First-principles data

ilmenite-type NaNbO3 (stress-free, space group R-3) was studied in r²SCAN+rVV10 (remark: not checked against measurements; the ilmenite-type cell's phonons weren't tested), where its mean bond length of Na equals 2.371 Å, its effective coordination number of Na equals 5.9, its mean bond length of Nb equals 1.962 Å and its effective coordination number of Nb equals 5.3.